DFT results

Co5NdP3 in Pnma / r2SCAN / volume 12.5 Å³/atom
Y2AgAl8 in P4/mmm / r2SCAN / volume 19.0 Å³/atom
PdK2Se2 in Immm / r2SCAN+rVV10 / volume 26.4 Å³/atom
RhNa2TeO6 in R3 / r2SCAN / volume 12.5 Å³/atom
Cr4Y2Si3C3 in C2/c / r2SCAN / volume 12.9 Å³/atom
Y3AsS6 in Cmc21 / r2SCAN / volume 23.9 Å³/atom
Sn2InCs2Br7 in I4/mmm / r2SCAN+rVV10 / volume 39.6 Å³/atom
IrMgSi in Pnma / r2SCAN / volume 15.4 Å³/atom